Simulation summary

formula  symmetry  case  method  work function φ [eV]
TaW  P4/nmm  (102) surface  DFT (PBE)  4.74